When an O atom (neighbours Ga at 1.97 Å (which has 3 O), In at 2.20 Å (5 O), In at 2.23 Å (4 O), In at 2.37 Å (6 O); 2.64 Å from the defect) at an O vacancy (charge +1; the missing O was bonded to 1 In, 1 Ga and 2 Zn; nearest metals Ga at 1.8 Å, Zn at 1.9 Å, In at 2.5 Å, Zn at 2.8 Å and Ga at 3.6 Å) in amorphous InGaZnO$_{4}$ cooled from the melt at 3 K/ps is calculated with r2SCAN meta-GGA (remark: a learned potential made the glass; it may ionize in a larger cell; this form is never the stable one in HSE06), the s-projected atomic spin population (PAW sphere) is 0.010 electrons and the p-orbital spin population in the atom's PAW sphere is 0.041 electrons.